Ca3Ti2O7 in Cmc21 / Boltzmann equation in r2SCAN / relative coherence contribution to the lattice thermal conductivity at room temperature (BTE, r2SCAN) 31.96 % / ratio of maximum to minimum directional lattice thermal conductivity at room temperature from the Boltzmann transport equation with the r2SCAN functional 1.09 / r2SCAN BTE phonon thermal conductivity κph in the direction of poorest heat conduction at room temperature 3.32 W/mK / average phonon broadening relative to mode frequency at room temperature from the BTE with the r2SCAN functional 3.78 % / isotropic average of the lattice thermal conductivity tensor at room temperature (Boltzmann transport, r2SCAN meta-GGA) 3.50 W/mK / r2SCAN orientationally averaged lattice thermal conductivity κ_lat for 20 nm grains at room temperature 2.41 W/mK
α-PdBi2 in C2/m / G0W0@r2SCAN / τe at 2 eV (G₀W₀) 9.5 fs / hot-electron inelastic mean free path at 2 eV calculated with G0W0 6.2 nm / hot-electron inelastic mean free path at 5 eV calculated with G0W0 1.6 nm / hot-hole lifetime at 2 eV (G0W0) 12.0 fs / G0W0 hole inelastic mean free path at 2 eV 4.0 nm
Sc2C in P-3m1 / r2SCAN+D4, with independent particles / imaginary refractive index k of the film at 193 nm 1.78 / film refractive index at 193 nm 1.87
spinel zinc gallate in Fd-3m / r2SCAN, at 300 K with vibrations / mean atomic volume at room temperature (r²SCAN, lattice vibrations included) 10.43 A^3/atom